DFT results

With r²SCAN+rVV10, we obtain for HfCp2Cl2 adsorbed on TiN(111), with a full layer of NH in the places of the next N (coverage 1.08 per nm², intact) (remark: an idealized termination) a sum of the net atomic Bader charges over the adsorbate of -0.01 e and a ΔΦ_ads of 0.52 eV. Calculations on CH3CHC(CH)CHCHCH adsorbed on the (111) facet of CoSi2 with Si as the terminating layer with rev-vdW-DF2 yield a Bader net charge Q_ads of -2.24 e, an adsorption-induced work function change at a coverage of one adsorbate per 1.12 nm² of -0.56 eV and a highest harmonic vibrational frequency of the adsorbate of 3039 cm^-1. Calculations on ring fragment cyclo[C(CH(CH3)2)CHCC(CH3)(O)CHCH] adsorbed on the Ru(10-15) facet with rev-vdW-DF2 yield a Bader net charge Q_ads of -1.10 e, an adsorption-induced work function change at a coverage of one adsorbate per 1.69 nm² of -0.66 eV and a highest harmonic vibrational frequency of the adsorbate of 3031 cm^-1. With r²SCAN+rVV10, we obtain for pyridine adsorbed on fluorinated monoclinic ZrO2(-111), with 18.0 F per nm² (coverage 0.75 per nm², intact) (remark: the surface is metastable, as it has a lower form; a bond of the surface opens) a sum of the net atomic Bader charges over the adsorbate of 0.16 e and a vacuum-level change caused by the adsorbate of -1.11 eV. With r²SCAN+rVV10, we obtain for H2O2 on Ir(111) bearing a (2×2) quarter layer of O at fcc sites (coverage 0.98 per nm², intact) (remark: at best metastable, as a reacted form is lower in r2SCAN+rVV10) a sum of the net atomic Bader charges over the adsorbate of 0.08 e and a ΔΦ_ads of -0.12 eV. Calculations on SiH3(NMe2) on the adsorbate-free Co(0001) surface (coverage 1.19 per nm², intact) with r²SCAN+rVV10 (remark: partly dissociated, with a bond stretched by over 18%; at best metastable, as a reacted form is lower in r2SCAN+rVV10) yield a sum of the net atomic Bader charges over the adsorbate of -0.12 e, a ΔΦ_ads of -1.08 eV and an adsorbate magnetic moment, Hirshfeld spin analysis, magnitude of 0.07 μB. With r²SCAN+rVV10, we obtain for phenol adsorbed on bare Rh(111) (coverage 1.01 per nm², intact) a sum of the net atomic Bader charges over the adsorbate of -0.16 e and a ΔΦ_ads of -0.97 eV. Calculations on HBr adsorbed on Si(111), with one Cl on each top Si atom (coverage 0.87 per nm², intact) with r²SCAN+rVV10 yield a sum of the net atomic Bader charges over the adsorbate of 0.00 e and a vacuum-level change caused by the adsorbate of 0.28 eV. Calculations on CH3C(O)O on Mo(321) with rev-vdW-DF2 yield a Bader net charge Q_ads of -0.67 e, an adsorption-induced work function change at a coverage of one adsorbate per 1.11 nm² of -0.54 eV and a highest harmonic vibrational frequency of the adsorbate of 3073 cm^-1. With rev-vdW-DF2, we obtain for cyclo[CH2CH2CHCHCH]* on Si-terminated IrSi(011) (lattice axes b < a < c) a Bader net charge Q_ads of -1.23 e, an adsorption-induced work function change at a coverage of one adsorbate per 1.57 nm² of -0.29 eV and a highest harmonic vibrational frequency of the adsorbate of 2991 cm^-1. Calculations on TiI/C54-TiSi2(111) (Si-terminated, Si precoverage 8.8 nm⁻²) (1.36 nm² cell) with rev-vdW-DF2 yield a Bader net charge Q_ads of 0.77 e, a work-function difference between the surface with and without the adsorbate of 0.20 eV and a highest harmonic vibrational frequency of the adsorbate of 292 cm^-1. With r²SCAN+rVV10, we obtain for C2H6 on a distorted clean cubic TaN(100) surface (coverage 0.65 per nm², intact) (remark: the thin slab distorts; the surface is metastable, as it has a lower form) a sum of the net atomic Bader charges over the adsorbate of -0.03 e and a ΔΦ_ads of -0.19 eV.